a-SiO2 (4.1 OH/nm²), H2O adsorbed on a full inhibitor layer of (dimethylamino)trimethylsilane (bound by SiMe3(NMe2) + H* → SiC3H9* + C2H7N; 2.8 per nm²), 1.45 nm² surface unit cell | transition-state theory on ωB97M-V//r2SCAN+rVV10 (remark: r2SCAN+rVV10 missed its lab check on layers' densities and losses; one patch of a glass that a learned potential made; the slab has a lower form) | Arrhenius Ea for molecular desorption at 250 °C 0.44 eV | common logarithm of k_des in s⁻¹ for the molecularly adsorbed species leaving intact at 150 °C 10.1 | common logarithm of k_des in s⁻¹ for the molecularly adsorbed species leaving intact at 250 °C 11.1 | common logarithm of k_des in s⁻¹ for the molecularly adsorbed species leaving intact at 350 °C 11.8 | common logarithm of k_des in s⁻¹ for the molecularly adsorbed species leaving intact at 450 °C 12.2